Simulation summary

When an O atom (bonded to 1 In and 4 Zn; 3.39 Å from the defect) at interstitial H (charge +1; as a hydroxyl; nearest metals Zn at 2.5 Å, Zn at 2.5 Å, Zn at 2.5 Å, Zn at 2.6 Å and Zn at 2.7 Å) in amorphous indium zinc oxide with an atomic In:Zn ratio of 1:3 is calculated with DFT (r2SCAN) (remark: not checked against measurements; a learned potential made the glass; without the cell's charged background, about 0.2 eV higher per unit of positive charge; with the core hole its sign may differ), the initial-state contribution to the O 1s binding energy shift from the average over O atoms in the defect-free film is 0.04 eV and the initial-state ΔBE(O 1s) vs. the same atom without the defect is -0.07 eV. When an H atom (neighbours Ga at 1.71 Å (which has 2 O), Ga at 1.77 Å (3 O); nearest O at 2.70 and 2.72 Å) at an O vacancy holding one H (charge 0; as H on metal; the missing O was bonded to 2 Ga and 1 Zn; nearest metals Ga at 1.7 Å, Ga at 1.8 Å, Zn at 3.1 Å, Zn at 3.4 Å and In at 3.8 Å) in underdense amorphous InGaZnO4 of density 5.24 g/cm³ is calculated with HSE06 on r2SCAN geometries (remark: a learned potential made the glass; this form is never the stable one in HSE06), the site-projected s spin magnetisation (PAW sphere) is 0.024 electrons. We ran harmonic transition-state theory on rev-vdW-DF2 on the reaction SiH3F* → SiH3* + F* on Ir(211) (remark: this method missed its lab check on barriers; the path may rise further; it probably has a faster way to split; only an estimate, as no saddle converged; a reactant or product has no intact minimum; further bonds break past the saddle) and found that its decadic logarithm of the forward rate coefficient in s⁻¹ at 200 °C is 9.7, its decadic logarithm of the forward rate coefficient in s⁻¹ at 300 °C is 10.0, its decadic logarithm of the forward rate coefficient in s⁻¹ at 400 °C is 10.2 and its log10 of the reactive sticking coefficient at 300 °C is -2.2. When an H atom (neighbours Ga at 1.68 Å (which has 3 O), In at 2.13 Å (5 O); nearest O at 2.74 and 2.75 Å) at an O vacancy holding one H (charge 0; as H on metal; the missing O was bonded to 2 In, 1 Ga and 1 Zn; nearest metals Ga at 2.0 Å, In at 2.1 Å, In at 2.2 Å, Zn at 2.4 Å and In at 3.4 Å) in amorphous oxide with a metal composition of In:Ga:Zn = 5:1:3 is calculated with HSE06 on r2SCAN geometries (remark: a learned potential made the glass; this form is never the stable one in HSE06), the site-projected s spin magnetisation (PAW sphere) is 0.020 electrons.